Compound, Symmetry, Method, Shear modulus [GPa], Young's modulus [GPa]
N8 Na2 Ta1 W5, "P6_3/mmc, #194", DFT-r2SCAN, 164, 405